Simulation summary

| Crystal | Case | Method | Remark | Dissociation energy at 0 K [eV] |
|---|---|---|---|---|
| gas-phase dissociation MoCp2(OMe)2⁻ (rearranged) → MoCp(OMe)2⁻ + Cp | - | ωB97M-V//ωB97X-D3(BJ) | not checked against measurements; a ground state's spin is unsure | 2.31 |
| breakup of free ZrF2(OH)⁺ into the OH⁺ fragment ion and its neutral partner ZrF2 | - | ωB97M-V//ωB97X-D3(BJ) | not checked against measurements; a ground state's spin is unsure | 11.42 |
| gas-phase fragmentation of the rearranged RuH2F⁺ cation to F⁺ and neutral RuH2 | - | ωB97M-V//ωB97X-D3(BJ) | not checked against measurements | 13.28 |
| gas-phase dissociation B(vinyl)2⁺ → B(vinyl)⁺ + C2H3 | - | ωB97M-V//ωB97X-D3(BJ) | not checked against measurements | 6.39 |
| the gas-phase dissociation InMe2(dmae)⁻ (rearranged) → InMe(dmae)⁻ + CH3 | dmae: 2-dimethylaminoethoxo | ωB97M-V//ωB97X-D3(BJ) | not checked against measurements; the ion is at best metastable; a dipole-bound anion wouldn't show in this basis | 1.34 |
| gas-phase dissociation c-C4H3F5⁺ → C4H3F4 (SMILES F[C]1CC(F)C1(F)F) + F⁺ | parent molecule: 1,1,2,2,3-pentafluorocyclobutane | ωB97M-V//ωB97X-D3(BJ) | not checked against measurements | 12.08 |
| the gas-phase dissociation Mg(EtCp)2⁻ → Mg(EtCp)⁻ + EtCp | - | ωB97M-V//ωB97X-D3(BJ) | not checked against measurements; the ion is at best metastable | 1.98 |
| Zr(O)H2⁻(g) → Zr(O)H⁻(g) + H(g) | - | ωB97M-V//ωB97X-D3(BJ) | not checked against measurements | 3.17 |
| the gas-phase dissociation C2H2⁺ → C2H⁺ + H | parent molecule: acetylene | ωB97M-V//ωB97X-D3(BJ) | not checked against measurements | 6.09 |
| the gas-phase dissociation MgCl(OiPr)⁺ → Mg(OiPr) + Cl⁺ | - | ωB97M-V//ωB97X-D3(BJ) | not checked against measurements | 8.74 |
| unimolecular decomposition of the isolated, weakly bound BCl2(OH2)⁻ complex to BCl2⁻ and H2O | - | ωB97M-V//ωB97X-D3(BJ) | not checked against measurements | 0.56 |
| the gas-phase dissociation RhS⁻ → Rh + S⁻ | - | ωB97M-V//ωB97X-D3(BJ) | not checked against measurements; a ground state's spin is unsure; an atom's spin-orbit lowering may be too small | 3.05 |
| gas-phase dissociation Ge(dmamp)2⁺ → Ge(dmamp) + dmamp⁺ (rearranged) | dmamp: 1-dimethylamino-2-methyl-2-propoxo | ωB97M-V//ωB97X-D3(BJ) | not checked against measurements | 2.45 |
| gas-phase dissociation Ti(SiH3)Cl3⁺ (rearranged) → Ti(SiH3)Cl2⁺ (rearranged) + Cl | - | ωB97M-V//ωB97X-D3(BJ) | not checked against measurements; unsure, as CCSD(T) disagrees | 4.08 |
| the gas-phase dissociation Rh(PMe3)⁺ → Rh⁺ + PMe3 | - | ωB97M-V//ωB97X-D3(BJ) | not checked against measurements; unsure, as CCSD(T) disagrees; an atom's spin-orbit lowering may be too small | 3.24 |
| gas-phase dissociation SiH(NMe2)⁻ → SiH + NMe2⁻ | - | ωB97M-V//ωB97X-D3(BJ) | not checked against measurements; more diffuse functions might bind the anion more; the ion is at best metastable | 3.62 |
| the gas-phase dissociation CuCl(SMe2)⁺ → CuCl + Me2S⁺ | - | ωB97M-V//ωB97X-D3(BJ) | not checked against measurements; the double hybrid and the other functionals disagree | 1.45 |
| gas-phase dissociation RhCp(py)⁺ (rearranged) → Rh(py)⁺ (rearranged) + Cp | py: pyridine | ωB97M-V//ωB97X-D3(BJ) | not checked against measurements | 3.47 |
| gas-phase dissociation SeCl(NEtMe)⁻ (in loosely held pieces) → Se(NEtMe)⁻ + Cl | - | ωB97M-V//ωB97X-D3(BJ) | not checked against measurements | 2.80 |
| the gas-phase dissociation Mo(O)Et⁺ (rearranged) → MoO⁺ + C2H5 | - | ωB97M-V//ωB97X-D3(BJ) | not checked against measurements; a ground state's spin is unsure | 3.20 |
| the gas-phase dissociation ZrMe2⁻ → ZrMe⁻ + CH3 | - | ωB97M-V//ωB97X-D3(BJ) | not checked against measurements | 3.02 |
| gas-phase dissociation InCl2(NMe3)⁺ → InCl(NMe3)⁺ + Cl | - | ωB97M-V//ωB97X-D3(BJ) | not checked against measurements | 3.52 |
| dissociation of gaseous SF2⁺ into SF and F⁺ | - | ωB97M-V//ωB97X-D3(BJ) | not checked against measurements | 11.33 |
| MoClI⁻(g) → MoI⁻(g) + Cl(g) | - | ωB97M-V//ωB97X-D3(BJ) | not checked against measurements | 5.09 |